[DFT-PBEsol] tetragonal Fe₇Si (I4/mmm): electronic density of states near the Fermi level (within about 0.2 eV) = 0.940 states/eV per atom, spin polarisation of the electronic states near the Fermi level = 23.61 %, G_VRH = 105.0 GPa, Young's modulus (Voigt–Reuss–Hill average) = 270.2 GPa, second-order elastic constant C11 = 376.1 GPa, second-order elastic constant C12 = 74.56 GPa
[MGGAC] rhombohedral TiMoRuCo₃ (R3m): electronic density of states near the Fermi level (within about 0.2 eV) = 1.512 states/eV per atom
[r2SCAN-L] cubic Lu₆In₂O (Fm-3m): electronic density of states near the Fermi level (within about 0.2 eV) = 0.916 states/eV per atom
[DFT-r2SCAN] tetragonal ZrHfCu (P4/nmm): electronic density of states near the Fermi level (within about 0.2 eV) = 0.524 states/eV per atom